1. rhombohedral NiBa$_2$Ge in R3m, constrained to the Ba$_2$PdGe lattice: r2SCAN meta-GGA average distance from each atom to its closest neighbor 2.964 Å, mean distance between the nickel site and the 3 closest atoms 2.617 Å
2. CdZn3Se3Te in P3m1, on the lattice of MgZn3Se3Te: r2SCAN meta-GGA average distance from each atom to its closest neighbor 2.487 Å, mean distance between the cadmium site and the 4 closest atoms 2.603 Å
3. cubic La$_3$ZnO in Pm$\bar{3}$m, constrained to the MgLa$_3$O lattice: r2SCAN meta-GGA average distance from each atom to its closest neighbor 2.774 Å, mean distance between the zinc site and the 12 closest atoms 3.623 Å
4. CaO in P63/mmc, +1.5% biaxial strain in the (0001) plane, other dimensions held: r2SCAN meta-GGA average distance from each atom to its closest neighbor 2.421 Å, smallest first-neighbour distance of calcium 2.421 Å, longest center-to-vertex distance in the Ca coordination polyhedron 2.421 Å
5. cubic NiCu$_3$ in Pm$\bar{3}$m, constrained to the Cu$_3$Al lattice: r2SCAN meta-GGA average distance from each atom to its closest neighbor 2.577 Å, mean distance between the nickel site and the 12 closest atoms 2.577 Å
6. cubic GaFe$_2$Zr in Fm$\bar{3}$m, constrained to the TiFe$_2$Ga lattice: r2SCAN meta-GGA (remark: doubtful: a control may not isolate what it is meant to, or may not be quite as described) average distance from each atom to its closest neighbor 2.505 Å, mean distance between the zirconium site and the 8 closest atoms 2.505 Å
7. orthorhombic Ni$_2$TiLa in Amm2, constrained to the LaScNi$_2$ lattice: r2SCAN meta-GGA average distance from each atom to its closest neighbor 2.493 Å, mean distance between the titanium site and the 7 closest atoms 2.787 Å
8. tetragonal NiMo$_2$ in I4/mcm, constrained to the Ta$_2$Ni lattice: r2SCAN meta-GGA average distance from each atom to its closest neighbor 2.513 Å, mean distance between the molybdenum site and the 15 closest atoms 2.983 Å
9. Ca2VO3 in Immm, +1.6% uniaxial strain along [010], other dimensions held: HSE06 hybrid DFT average distance from each atom to its closest neighbor 2.260 Å, smallest first-neighbour distance of oxygen 2.220 Å, longest center-to-vertex distance in the O coordination polyhedron 2.402 Å
10. GaInSSe in R3m, on the lattice of ScInSSe: DFT (PBEsol) average distance from each atom to its closest neighbor 2.671 Å, mean distance between the gallium site and the 6 closest atoms 2.578 Å
11. tetragonal NbSrNO$_2$ in I4cm, +1% strain along [110], no Poisson relaxation: HSE06 hybrid DFT average distance from each atom to its closest neighbor 2.040 Å, smallest first-neighbour distance of niobium 1.803 Å, longest center-to-vertex distance in the Nb coordination polyhedron 2.035 Å
12. rhombohedral ordered In$_{0.75}$Ga$_{0.25}$Te$_{0.5}$Se$_{0.5}$ in R3m, +2.25% [1$\bar{1}$00]/[11$\bar{2}$0] shear strain: r2SCAN+D3(BJ) average distance from each atom to its closest neighbor 2.690 Å, smallest first-neighbour distance of selenium 2.556 Å, longest center-to-vertex distance in the Se coordination polyhedron 2.668 Å